First-principles data

Calculations on WC-type NbN with RPBE + Boltzmann transport with electron-phonon scattering (remark: the same calculation in r2SCAN missed its lab check) yield an a-axis phonon-limited resistivity at 295 K of 34.5 μΩ cm, a phonon-limited electrical resistivity along c at 295 K of 48.2 μΩ cm, a phonon-limited resistivity 3/Tr(σ) at 295 K of 38.1 μΩ cm and an EMFP at 295 K (ρλ product / phonon-limited resistivity) of 18.1 nm.

Calculations on an O atom (bonded to 1 In and 3 Zn; 3.12 Å from the defect) at an O vacancy (charge 0; the missing O was bonded to 4 Zn; nearest metals Zn at 1.5 Å, Zn at 1.8 Å, Zn at 1.9 Å, Zn at 2.8 Å and Zn at 3.3 Å) in amorphous phase of In-Ga-Zn-O with 1:1:4 cation stoichiometry with HSE06 on r2SCAN geometries (remark: such values missed their lab check; a learned potential made the glass; the sign means little, as η is near 1) yield a ¹⁷O quadrupole coupling constant (C_Q) of -4.20 MHz.